DFT results

pristine platinum (111) surface, one impact of a neutral 6.8 eV Xe atom, angle to normal: 45°, impact parameters: 1.09 Å and 1.00 Å (two top-layer Pt atoms), slab temperature: 0 K | r2SCAN molecular dynamics (remark: one trajectory, not a mean) | maximum depth reached by the incident Xe (zero at the highest slab atom, positive into the slab) -1.92 Å | projectile–Pt distance of closest approach 2.14 Å | energy of the most energetic Pt recoil in the target 1.89 eV